rocksalt NaCl, +2.4% (110) biaxial strain by DFT (PBEsol) => lowest optical phonon frequency at Γ (imaginary shown as negative) 134.2 cm⁻¹, ε_∞ (isotropic average) 2.541, polarization-averaged long-wavelength refractive index 1.594 [experiment: unstrained NaCl (Fm-3m): electronic permittivity 2.33 (290 K), refractive index 1.53 (yellow light)]
InGaAl4Te6 (space group Cm) by r2SCAN+D3(BJ) => D_calc 4.546 g/cm3, avg. NN distance r_NN 2.604 Å, lattice parameter a 18.22 Å, b-axis length 4.114 Å, unit-cell edge length c 10.72 Å, lattice angle β of the conventional cell 105.9 °
Ru3IrGa4 (space group Im-3m) by r2SCAN meta-GGA (remark: doubtful) => energy relative to the composition-weighted average of IrGa and RuGa in their Pm-3m forms -37.44 meV per atom
Pt3Cu (space group I4/mmm) by MEAM (force field) => volume 14 Å³/atom
La2YScO6 (space group R3) by HISS => compression modulus 140 GPa
HgZn4S4Se (space group R3m) by TASK => conduction-band effective mass 0.22 m_0
GeO2 (space group Ima2) by DFT (PBEsol) => static k value 4 [experiment: GeO2 (phase not stated): static permittivity 7.44 (in the basal plane, 298 K, infrared)]
K2TaNbO6 (space group Imm2) by HISS => calculated bandgap energy 4.3 eV [experiment: KTa0.5Nb0.5O3 (alloy): band gap 3.6 eV]